Calculated properties

compound	space group	system	theory	remark	lattice thermal conductivity at 300 K (with only the defect's mass change) [W/(m K)]
3C-SiC	F-43m	Li on Si's site, charge -1, 2 unpaired electrons, no free-carrier scattering, 1e20 defects/cm³	PBEsol (partly with r²SCAN force constants) + T-matrix and Boltzmann transport	the same calculation in r2SCAN missed its lab check on dopants that give free carriers; leaves out scattering by the defect's spin or reorientation; may not be converged in the phonon mesh; rough, as its electronic state depends on the k-points; sensitive to a small gap between the defect's levels	389